PBEsol gives trigonal AlRhRu (space group P3m1, no. 156) a density of states within about 0.2 eV of the Fermi energy of 0.680 states/eV per atom and an avg. Fermi velocity v_F of 3.850 10⁵ m/s.